Calculations on CsScThSe5 (Cmcm) with r2SCAN+rVV10 yield a mean Bader charge (Cs) of 0.80 e, a mean Bader charge (Sc) of 1.82 e, a mean Bader charge (Th) of 2.20 e and a mean Bader charge (Se) of -0.96 e. With DFT-r2SCAN, we obtain for NpHO (R-3m) a mean Bader charge (Np) of 2.03 e, a mean Bader charge (O) of -1.35 e and a mean Bader charge (H) of -0.68 e. Calculations on CoV5O12 (P1) with r2SCAN+U yield a mean Bader charge (Co) of 1.51 e, a mean Bader charge (V) of 2.21 e and a mean Bader charge (O) of -1.05 e. With DFT-r2SCAN, we obtain for Cr2Ni13 (P-1) a mean Bader charge (Cr) of 0.84 e and a mean Bader charge (Ni) of -0.13 e. With DFT-r2SCAN, we obtain for RhPt3Ga2 (Pmc21) a mean Bader charge (Rh) of -0.20 e, a mean Bader charge (Pt) of -0.53 e and a mean Bader charge (Ga) of 0.89 e. With DFT-r2SCAN, we obtain for MnNi3Cu4 (C2/m) a mean Bader charge (Mn) of 0.60 e, a mean Bader charge (Ni) of -0.21 e and a mean Bader charge (Cu) of 0.01 e. Calculations on Pt7InSi2 (I4/mmm) with DFT-r2SCAN yield a mean Bader charge (Pt) of -0.64 e, a mean Bader charge (In) of 1.14 e and a mean Bader charge (Si) of 1.67 e. With r2SCAN+U+rVV10, we obtain for MnBC5O5Cl2 (Fdd2) a mean Bader charge (Mn) of 0.96 e, a mean Bader charge (B) of 1.27 e, a mean Bader charge (C) of 1.03 e, a mean Bader charge (O) of -1.18 e and a mean Bader charge (Cl) of -0.72 e.